DFT-r2SCAN gives a Ga atom (neighbours O at 1.82, 1.82 and 1.87 Å; nearest metal Ga at 2.77 Å; 1.57 Å from the defect) with the most spin in its sphere at an O vacancy (charge +1; the missing O was bonded to 2 Ga and 1 Zn; nearest metals Ga at 1.6 Å, Ga at 1.8 Å, Zn at 2.0 Å, Zn at 3.1 Å and Ga at 3.7 Å) in amorphous InGaZnO4 of low density (5.24 g/cm³) (remark: not checked against measurements; a learned potential made the glass; this method's Ga and In couplings were 30 to 70% too small in two measured radicals; the isotropic part lacks core polarization; this form is never the stable one in HSE06) a ⁶⁹Ga isotropic hyperfine coupling constant of 856 MHz, a principal ⁶⁹Ga hyperfine coupling constant of smallest magnitude of 791 MHz, a ⁶⁹Ga HFC tensor principal value of intermediate magnitude of 797 MHz and a gallium-69 principal hyperfine parameter A of largest magnitude of 980 MHz.
DFT-r2SCAN gives a Ga atom (neighbours O at 1.89, 1.92, 2.09 and 2.09 Å; nearest metal Ga at 3.05 Å; 1.76 Å from the defect) with the most spin in its sphere at an O vacancy holding one H (charge 0; as H on metal; the missing O was bonded to 3 Ga; nearest metals Ga at 1.8 Å, Ga at 1.8 Å, Ga at 2.5 Å, Ga at 3.1 Å and Ga at 3.4 Å) in amorphous Ga2O3 (remark: not checked against measurements; a learned potential made the glass; this method's Ga and In couplings were 30 to 70% too small in two measured radicals; the isotropic part lacks core polarization; this form is never the stable one in HSE06) a ⁶⁹Ga isotropic hyperfine coupling constant of 2699 MHz, a principal ⁶⁹Ga hyperfine coupling constant of smallest magnitude of 2638 MHz, a ⁶⁹Ga HFC tensor principal value of intermediate magnitude of 2641 MHz and a gallium-69 principal hyperfine parameter A of largest magnitude of 2818 MHz.